[PBEsol] cubic Y3InC [Pm-3m, cubic] (remark: doubtful: the k-mesh, or the interpolation on it, may be too coarse): orientation-averaged linear thermal expansion coefficient α_L(300 K) = 7.776 ×10⁻⁶ K⁻¹, overall Grueneisen parameter (T = 300 K) = 1.192
[HSE03] AgSnGaF6 [P312], -2% biaxial strain in the (11-20) plane: calculated electronic band gap = 3.92 eV
[PBEsol+D3] monoclinic ordered Sr1.5Ca1.5Ga2As4 [C2, monoclinic]: V/N = 24.6 Å^3/atom
[HSEsol] tetragonal AgAuSn2 [P4/mmm, tetragonal]: calculated electronic band gap = 0.00 eV
[SCAN] cubic Cu2Sn [Fm-3m, cubic]: V/N = 17.7 Å^3/atom
[PBEsol] trigonal ordered In0.75Al0.25As0.25Sb0.75 [P3m1, trigonal]: θ_D^el = 216.9 K
[MACE-MPA-0 (machine-learned potential)] ZrTi2O [Cmmm]: heat of formation = -1.48 eV per atom
[SCAN+rVV10] tetragonal Y2TiAlC [P4/mmm, tetragonal]: density of electronic states g(E) within roughly 0.4 eV on either side of the Fermi level = 0.716 states/eV per atom
[r2SCAN+D3(BJ)] trigonal Sn3PtS6Se2 [P3m1, trigonal], under uniaxial strain of +1.2% in the [11-20] direction: V/N = 23.0 Å^3/atom
[PET-MAD-S 1.6 (machine-learned potential)] rhombohedral KNa2As [R3m, rhombohedral]: second-order elastic constant C44 = 4.85 GPa, Poisson's ratio (Voigt–Reuss–Hill average) = 0.228, longitudinal wave speed c_L in a polycrystal = 3.749 km/s, polycrystalline shear wave velocity = 2.225 km/s, θ_D^el = 230.3 K
[r2SCAN] Au2CdI4 [P-42m]: hole conductivity effective mass (directional harmonic mean) = 0.479 m_e
[PBEsol] W2Co6AlCu3 [I4mm]: density = 11.21 g cm⁻³, average nearest-neighbour interatomic distance = 2.471 Å, a = 3.755 Å, lattice parameter c = 19.74 Å, mean separation ⟨d⟩ between aluminum and its 8 closest neighbors = 2.470 Å, mean separation ⟨d⟩ between copper and its 8 closest neighbors = 2.460 Å
[PBEsol] hexagonal TiCu2 [P6/mmm, hexagonal]: ρ_0λ averaged over transport directions = 8.511 10⁻¹⁶ Ω m², basal-plane ρλ = 10.45 10⁻¹⁶ Ω m², out-of-plane (c-axis) ρλ product = 6.208 10⁻¹⁶ Ω m², Poisson's ratio (Voigt–Reuss–Hill average) = 0.314, longitudinal wave speed c_L in a polycrystal = 5.633 km/s, polycrystalline shear wave velocity = 2.931 km/s
[B3LYP] orthorhombic GaAl2As3 [Cmc21, orthorhombic], in the unit cell of GaAl2P3: calculated lowest direct bandgap = 2.750 eV
[r2SCAN] tetragonal Ag2Au [I4/mmm, tetragonal]: density = 13.18 g cm⁻³, average nearest-neighbour interatomic distance = 2.899 Å, a = 2.900 Å, lattice parameter c = 12.37 Å, mean bond length between the Ag site and its 12 nearest neighbours = 2.904 Å
[PET-OMAD-S+D3(BJ) (machine-learned potential)] orthorhombic ordered AlAs0.75Sb0.25 [Pmm2, orthorhombic], at a pressure of 4.5 GPa: lattice thermal conductivity (κ_xx + κ_yy + κ_zz)/3 at room temperature = 21.86 W/mK, average lattice thermal conductivity of the isotopically pure crystal at room temperature = 22.02 W/mK